According to DFT (PBEsol), HfZr2Ag (space group P4/mmm) (-2% biaxial strain in the (110) plane) has a V/N of 20.3 Å3/atom. According to EAM (force field), Ta3Pd intermetallic (space group Pm-3n, no. 223) has a V/N of 18.3 Å3/atom. According to DFT (r2SCAN), ordered Si0.5Sn0.5 (space group P3m1, no. 156) (-0.75% (0001) biaxial strain) has a V/N of 26.9 Å3/atom. At the PET-OMat-S (machine-learned potential) level, the strontium chromium iron phosphide SrCrFeP2 (space group I-4m2, no. 119) shows a V/N of 17.5 Å3/atom.